HISS predicts that H interstitial in amorphous In-Ga-Sn-O (In:Ga:Sn = 4:1:1) (Fermi energy at E<sub>C</sub>, chemical potential set by ½H<sub>2</sub>) (remark: a learned potential made the glass; the activation energy is too high, to judge by measurements on In-Ga-Zn oxides) has a standard deviation over samples of the lowest formation energy plus long-range migration barrier (charge +1) of 0.13 eV.

r2SCAN+rVV10 + harmonic transition-state theory on rescaled rev-vdW-DF2 geometries and vibrations gives outward migration of atomic fluorine at the silicon-terminated (110) surface of Mo<sub>3</sub>Si (7 F adatoms per cell (10.3 nm⁻²), the most weakly bound one resurfacing from its preferred site at most 2.15 Å deep to its preferred surface site while the rest remain adsorbed) (remark: not checked against measurements; the saddle leads to a state with another adatom moved) a log10 of the rate constant in s⁻¹ (200 °C) of 10.6, a log10 of the rate constant in s⁻¹ (300 °C) of 11.0 and a log10 of the rate constant in s⁻¹ (400 °C) of 11.3.

rev-vdW-DF2//r2SCAN+rVV10 predicts that the reaction Zr* + 4 F* + HNMe2(g) → Zr vacancy + ZrF3(NMe2)(g) + HF(g) at a top Zr atom (originally bonded to 6 F; already out on the surface, 6.4 Å from its lattice site) on fluorinated m-ZrO<sub>2</sub>(-111), F areal density 18.0 × 10¹⁴ cm⁻² (restructured surface, 1.33 nm² supercell) (remark: r2SCAN+rVV10 missed its lab check on which materials etch; the surface has many rebuilt forms, and lower ones may exist; the surface is metastable, as it has a lower form) has an overall reaction energy per atom removed of 3.10 eV.

DFT-PBEsol predicts that the band of the scissor of CH2 bonded to two C (mixed with the bend of CH bonded to two C and Ru; 2 modes per cell) at the reacting site after the step Ru(chd)(CO)3 → Ru(chd)(CO)2* + CO (chd = 1,3-cyclohexadiene) on α-cristobalite SiO<sub>2</sub>(101) surface with 4.9 single silanol groups per nm² (supercell cross-section 1.6 nm²) (remark: such values missed their lab check in r2SCAN+rVV10; the product may have lower forms) has a harmonic wavenumber (intensity-weighted mean) of 1430 cm-1.

DFT-r2SCAN gives an O atom (bonded to 2 In and 1 Zn; 3.60 Å from the defect) at interstitial H (charge +1; as a hydroxyl; nearest metals In at 2.5 Å, In at 2.7 Å, In at 2.8 Å, Zn at 2.9 Å and Zn at 3.1 Å) in amorphous 2:1:3 indium-gallium-zinc oxide (remark: such values missed their lab check; a learned potential made the glass) a quadrupole coupling C_Q of ¹⁷O of 4.62 MHz and a field-gradient asymmetry η of 0.61.

DD-PBE0 on HSE06 geometries gives a pair made of Si substituting for Hf and S substituting for O (Si<sub>Hf</sub>–S<sub>O</sub>) in baddeleyite-type HfO<sub>2</sub> (charge +1, spin 1/2, on the O site with 4 Hf at a mean 2.20 Å, about C1 symmetry, nucleus: S with 1 Si at 2.18 Å, 1 O at 2.35 Å and 3 Hf at 2.57 to 2.76 Å, part of the defect and with the most spin) (remark: this charge is never the stable one) a net spin on the atom (in its Voronoi cell) of 0.485 electrons.

PW6B95-D3(BJ)//ωB97X-D3(BJ) predicts that the reactant complex of the gas-phase abstraction Ti(CH3CH(CH3)O)4 + H → Ti(CH3CH(CH3)O)3(CH3C(CH3)O) + H2 (doublet) (remark: not checked against measurements) has an enthalpy at 298 K relative to the separated reactants of -1.6 kJ/mol.

r2SCAN on HSE06 geometries gives a pair made of C substituting for N and C substituting for N (C<sub>N</sub>–C<sub>N</sub>) in hexagonal BN (at the measured lattice, charge +1, spin 1/2, about C2v symmetry, nucleus: C with 3 B at 1.51 to 1.54 Å, part of the defect and with the most spin, mean of 2 alike) a net spin on the atom (in its Voronoi cell) of 0.281 electrons.